Computed values

TaIr (P4/mmm), (110) surface, 10.1 Å film by LDA => WF 4.4 eV
Rh₄Cu (No. 166), (101̄1) face, 4.6 Å film by PBEsol => WF 5.1 eV